At the r2SCAN molecular dynamics level, one impact of a neutral 5 eV H atom on ML WSe$_{2}$ (normal incidence (polar angle 0°), impact parameter 0.1 Å to the highest W atom and 1.84 Å and 1.87 Å to two top-layer Se atoms, slab temperature 0 K, depths below the host's topmost atom, negative above) (remark: one trajectory, not a mean) shows a projectile kinetic energy E$_{k}$ at time 12.1 fs of 1.66 eV, a projectile kinetic energy E$_{k}$ at time 14.5 fs of 4.28 eV, a projectile kinetic energy E$_{k}$ at time 16.7 fs of 4.52 eV, a projectile kinetic energy E$_{k}$ at time 18.8 fs of 4.85 eV, a projectile kinetic energy E$_{k}$ at time 20.9 fs of 4.91 eV and a projectile kinetic energy E$_{k}$ at time 23 fs of 4.88 eV.

At the r2SCAN molecular dynamics level, one impact of a neutral 15 eV Ar atom on rearranged form of amorphous Si3N4 with F and NH (incident along the normal, on a line that passes 1.77 Å from H 0.7 Å above the top and 1.30 Å from N at the top, slab at 0 K, depths below the host's highest atom, negative above it) (remark: one trajectory, not a mean; a learned potential made the glass) shows a projectile kinetic energy E$_{k}$ at time 55.3 fs of 1.54 eV, a projectile kinetic energy E$_{k}$ at time 76.3 fs of 1.90 eV, a projectile kinetic energy E$_{k}$ at time 118.3 fs of 1.91 eV, a projectile kinetic energy E$_{k}$ at time 137.8 fs of 2.10 eV, a projectile kinetic energy E$_{k}$ at time 157.3 fs of 2.25 eV and a projectile kinetic energy E$_{k}$ at time 196.3 fs of 2.28 eV.